According to DFT-r2SCAN, SrCaMg2Au4 (R-3m) has a rigidity modulus of 23.2 GPa, a Young's modulus E of 60.5 GPa, a Poisson's ratio ν of 0.30, a ρ of 8.51 g/cc, a K of 47.5 GPa and a universal elastic anisotropy index of 0.44.